First-principles data

compound, symmetry, system, functional, result
zirconium hafnium titanium germanide Zr4Hf3TiGe4, "I-42m, No. 121", with the lattice vectors of Zr4TiNb3Ge4, r2SCAN+SOC, calculated VBM–CBM gap 0.0 eV
intermetallic YScCu6, "P4/mmm, No. 123", -, DFT-r2SCAN, DOS within ~0.2 eV of E_F 0.563 states/eV per atom